Computed values

* Pb2OF2 in #164: HSE calculated E_gap 2.50 eV